DFT results

r²SCAN predicts that hexagonal MnNiP (11-21) (P-62m, hexagonal) (top layer 2 P, then 2 Mn and, on the other side, top layer NiP, then Mn) has an average surface energy of the two slab faces of 1.20 J/m2 and an average of the principal surface stresses (mean of both faces, tension positive) of 1.7 N/m.